Simulation summary

At the DFT (r2SCAN) level, Ni6AlSn (space group P4/mmm, No. 123) (remark: the magnetic order is undecided) shows a highest magnetic moment on any atom of 0.52 Bohr magnetons, a magnetisation μ0M of 0.00 T, a Fermi-level spin polarization magnitude of 0.00 % and a FM stabilisation energy against the most favourable competing order of -2 meV per magnetic atom.
At the DFT (r2SCAN) level, a (001) slab of Li2Sc(HPO4)(PO4) (space group P2_1, No. 4) shows an E_surf of 0.91 J m⁻².
At the DFT (r2SCAN) level, Ba3MnN3 (space group P6_3/m, No. 176) shows a magnetic moment per atom of 0.00 μ_B/atom.
At the HSE06 with spin-orbit coupling level, Ba4Sr2Y3Sb3O18 (space group P1) shows a computed energy band gap of 5.67 eV.
At the DD-r2SCANH with spin-orbit coupling level, wurtzite MgSe (space group P63mc) shows a DD-r²SCANH direct–fundamental gap difference Eg,dir − Eg of 0.00 eV.
At the DFT (r2SCAN) level, MgIn2Ge2 (space group P-3m1, No. 164) shows a computed energy band gap of 0.00 eV.
At the optB86b-vdW level, BaSbAs2 (space group C2/m) shows a cell volume per atom of 29.4 Å³ per atom.
According to DFT (r2SCAN), GdHg3(21-30) (space group P6_3/mmc, No. 194) has an E_vac − EF of 3.98 eV.
At the r2SCAN+rVV10 level, BaZn(CO3)2 (space group R3, No. 146) shows a magnetic moment per atom of 0.00 μ_B/atom.
At the DFT (r2SCAN) level, Ta2Co21B6(110) (space group Fm-3m, No. 225) shows an E_surf of 2.90 J m⁻².
At the DFT (r2SCAN) level, cristobalite-type BAsO4 shows an E_form of -1.82 eV/atom.
According to DFT (r2SCAN), SbAs (space group R3m, No. 160) has a magnetic moment per atom of 0.00 μ_B/atom.